[PBE0-D3(BJ)//ωB97X-D3(BJ)] gaseous OsCl3, name: osmium trichloride (remark: not checked against measurements; includes a large, rough spin-orbit shift): VDE of the anion = 3.02 eV
[r2SCAN-D4//ωB97X-D3(BJ)] gaseous Ni(NMe2)2, name: bis(dimethylamido)nickel (remark: not checked against measurements): VDE of the anion = 1.25 eV
[r2SCAN-D4//ωB97X-D3(BJ)] gaseous HfF2(OH)2, name: difluorodihydroxohafnium (remark: not checked against measurements; the ion is at best metastable): VDE of the anion = 1.64 eV
[ωB97M-V//ωB97X-D3(BJ)] gaseous 2-C5F8, name: octafluoro-2-pentyne (remark: not checked against measurements): VDE of the anion = 2.58 eV
[r2SCAN-D4//ωB97X-D3(BJ)] gaseous ReO2H, name: hydridodioxorhenium (remark: not checked against measurements): VDE of the anion = 2.44 eV
[ωB97M-V//ωB97X-D3(BJ)] gaseous WF3(OH), name: trifluoro(hydroxo)tungsten (remark: not checked against measurements; spin-contaminated): VDE of the anion = 2.07 eV
[r2SCAN-D4//ωB97X-D3(BJ)] gaseous Ir(O2CH), name: (formato)iridium (remark: not checked against measurements; a ground state's spin is unsure; an electronic state is unsure): E(neutral) − E(anion) at the rearranged anion geometry = 2.30 eV
[PBE0-D3(BJ)//ωB97X-D3(BJ)] gaseous W(OH), name: hydroxotungsten (remark: not checked against measurements): VDE of the anion = 0.91 eV